Simulation summary

Compound; Space group; System; Method; Remark; Result
IrCaP; P213; -; PBEsol; -; energy of formation -1.00 eV per atom
LaRbS2; R-3m; neutral La vacancy (V_La), 28-atom cell; LDA (VWN); -; "net spin moment of the cell 3 μB; largest spin moment on one atom 0.323 μB"
ZrHf2GeO8; I-42m; neutral native Hf interstitial (Hf_i), 24-atom cell, from the pure elements; r2SCAN; doubtful; defect formation energy 4.13 eV
Al4Ni2Co; R-3m; (0001) slab, 6.5 Å film; PBEsol; -; work function 4.50 eV
Bi2KRbO4; C2; -; HISS+SOC; -; mean electron mass 0.82 electron masses
ZnRuHf2; P4/mmm; -; r2SCAN; -; volume 17.3 Å³ per atom
CuSr2O2Cl; R-3m; neutral native Sr interstitial (Sr_i), 24-atom cell; r2SCAN; -; largest shift of a host atom 0.897 Å
CdCsAs; P4/nmm; (100) slab, 13.8 Å film; r2SCAN; -; calculated smallest direct gap 0.780 eV